Calculated properties

According to r²SCAN+rVV10, P63/mmc WSe2(0001) on Pnma Ca3SiO(110) has a work of separation of 0.578 J/m^2, a minimum interfacial distance of 2.61 angstrom and an interfacial dipole of 1.51 eV.
At the r²SCAN+rVV10 level, the hexagonal NbB2(10-11)/tetragonal PbTiO3(100) interface (remark: this method failed a lab check: work of separation) shows a work of separation of 1.52 J/m^2.